First-principles data

CuPt-ordered GaAlAs2 (R3m), (11-20) surface, 18.0 Å film
functional: PBEsol
calculated bandgap: 0.81 eV

CsPbI₂Br perovskite (P4/mmm)
functional: HSE06@PBE
calculated bandgap: 1.82 eV

WZr2TiN4 (P4/mmm)
functional: PBEsol
calculated bandgap: 0.00 eV

Al5GaN6 (C2/m)
functional: PBE0
calculated bandgap: 5.83 eV